Simulation summary

Task: estimate the r2SCAN+U result for Ni3O12Si4 (P-1).
Answer: V/N 12 Å³ per atom

Task: estimate the hybrid DFT (HSE06) result for NbO5Sb (Cc).
Answer: V/N 12 Å³ per atom

Q: What does hybrid DFT (HSE06) give for Na2BiSbO6 (R3)?
A: The V/N is 14 Å³ per atom.

Task: estimate the r2SCAN+rVV10 result for Cu2Ge3I12Zn2 (P-1).
Answer: V/N 34 Å³ per atom

Task: estimate the r2SCAN+rVV10 result for the sodium aluminum sulfide NaAlS2 (R-3m).
Answer: V/N 18 Å³ per atom

Q: What does DFT (r2SCAN) give for MgHfSe3 (P6322)?
A: The V/N is 23 Å³ per atom.

Q: What does vdW-DF-cx give for the lithium samarium silicide LiSmSi (P-62m)?
A: The V/N is 21 Å³ per atom.

Task: estimate the DFT (r2SCAN) result for the manganese nitride Mn3N (I4/mmm).
Answer: V/N 12 Å³ per atom

Task: estimate the DFT (r2SCAN) result for the barium hafnium oxide Ba2HfO4 (I4/mmm).
Answer: V/N 17 Å³ per atom

Q: What does DFT (r2SCAN) give for GeSc5Se5 (C2/m)?
A: The V/N is 22 Å³ per atom.

Q: What does DFT (r2SCAN) give for P2S5Si4 (P4_2/mcm)?
A: The V/N is 39 Å³ per atom.

Q: What does DFT (PBEsol) give for the palladium platinum scandium oxide PdPt3Sc4O14 (R-3m)?
A: The V/N is 11 Å³ per atom.

Task: estimate the r2SCAN+U+rVV10 result for MnO32Sr7TaW7 (P1).
Answer: V/N 14 Å³ per atom

Q: What does DFT (r2SCAN) give for Zn4TeS3 (R3m)?
A: The V/N is 22 Å³ per atom.

Q: What does r2SCAN0 give for the erbium gold aluminum oxide Er8AuAl7O24 (P-1)?
A: The V/N is 10 Å³ per atom.

Q: What does HSEsol give for BiGe15Sb31TeZn16 (P1)?
A: The V/N is 28 Å³ per atom.